Formula	Symmetry	System	Method	Surface energy [J/m²]
PtCoSi2 (010)	Pmc21, No. 26	17.7-Å-thick slab	MACE-MPA-0 (machine-learned potential)	1.9